MACE-MPA-0+D3(BJ) (machine-learned potential) run on Sc2InAlN4 (space group P2/m) finished: shear modulus (Hill average) = 136.9 GPa, Young's modulus (Hill average) = 342.1 GPa, Poisson's ratio (Hill average) = 0.250, longitudinal speed of sound in a polycrystal = 8.603 km/s, transverse speed of sound in a polycrystal = 4.969 km/s, elastic Debye temperature = 743.6 K